Calculated properties

According to r²SCAN+rVV10, a single Cu adatom on Al(111) with Bi in a quarter of its top layer (remark: not checked against measurements; the adatom is metastable, as it's lower once it enters or rearranges the surface; the adatom is partly embedded, or the surface buckles under it; the added element's arrangement is assumed) has a lowest-barrier direction's hop activation energy of 0.380 eV and a surface exchange barrier of 0.088 eV.
At the PBEsol level, a single Al adatom on single-layer MoS₂ with its in-plane lattice constant expanded by 3% in both directions (remark: the same calculation in r2SCAN+rVV10 missed its lab check on barriers) shows a lowest-barrier direction's hop activation energy of 0.304 eV.
According to rev-vdW-DF2, an isolated Ge adatom on clean, distorted cubic TaN(100) (remark: the same calculation in r2SCAN+rVV10 missed its lab check on barriers; a soft, vacancy-free slab, unlike the real crystal) has a lowest-barrier direction's hop activation energy of 0.839 eV.
According to HSE06//r²SCAN+rVV10, a single adatom of Ta on a one-layer-thick WSe₂ sheet (remark: the same calculation in r2SCAN+rVV10 missed its lab check on barriers; the adatom is metastable, as it's lower once it enters or rearranges the surface; it may sink or react before it hops) has a lowest-barrier direction's hop activation energy of 0.593 eV.
At the r²SCAN+rVV10 level, a single Pt adatom on Cu(110) under 1.5% of biaxial compression (remark: not checked against measurements) shows a lowest-barrier direction's hop activation energy of 0.502 eV, an activation energy for adatom hopping in the second easiest direction of 2.127 eV and a surface exchange barrier of 0.246 eV.
At the PBEsol level, a Nb monomer on Mo(100) (remark: the same calculation in r2SCAN+rVV10 missed its lab check on barriers) shows a lowest-barrier direction's hop activation energy of 1.093 eV and a surface exchange barrier of 1.527 eV.
At the r²SCAN+rVV10 level, a single Zr adatom on bare tetragonal W2N(001), of the β-Mo2N type (remark: this method missed its lab check on barriers; the slab's magnetism may be an artefact; the surface is metastable, as it has a lower form) shows a lowest-barrier direction's hop activation energy of 1.087 eV.
At the RPBE level, a single Ti adatom on Rh(111) with both in-plane lattice constants reduced by 1.5% (remark: not checked against measurements) shows a lowest-barrier direction's hop activation energy of 0.268 eV.